| formula | system | method | remark | result |
|---|---|---|---|---|
| a free-standing (101) film of 6 cation layers cut from tetragonal (P42/nmc) HfO2 | indexed on a 3.6 × 3.6 × 5.2 Å cell, bare, doped with 1 N for O and 1 F for O per 45 Å² cell, dopants in the middle layers | r²SCAN on r²SCAN+rVV10 geometries | not checked against measurements; the doped film is only metastable | solution energy (taking up HF and NH3 and giving off H2O) 2.012 eV per N; abs. change in face-to-face E_vac offset (doped vs. undoped) 0.10 eV |
| vacuum-separated Hf0.5Zr0.5O2 (-111) slab containing 6 cation layers and constructed from the monoclinic structure (space group P21/c) | Hf and Zr in alternate planes, bare, doped with 2 N for O and 1 O vacancy per 44 Å² cell, dopants in the second cation layer | LDA on r²SCAN+rVV10 geometries | not checked against measurements; includes a move of the O vacancy to the surface | E_sol (NH3 in, H2O out) 2.655 eV per N; E_vac offset change vs. undoped film (dopant-side face − far face) -0.51 eV |
| a free-standing (-111) film of 6 cation layers cut from monoclinic (P21/c) ZrO2 | bare, doped with 2 N for O and 1 O vacancy per 44 Å² cell, dopants in the middle layers | PBEsol on r²SCAN+rVV10 geometries | not checked against measurements | E_sol (NH3 in, H2O out) 2.896 eV per N; abs. change in face-to-face E_vac offset (doped vs. undoped) 0.21 eV |